{"formula": "alpha-GaN", "case": "substitutional iron on the gallium site next to substitutional scandium on the gallium site, charge 0, spin 5/2, about C1 symmetry, nucleus: Ga with 4 N at 1.93 to 1.96 Å, 3.21 Å from the atom with the most spin", "xc": "HSE06", "remark": "the isotropic part lacks core polarization", "gallium-69 contact hyperfine constant [MHz]": 7.31, "anisotropic part (A∥ − a_iso)/2 of the ⁶⁹Ga hyperfine interaction [MHz]": 1.09}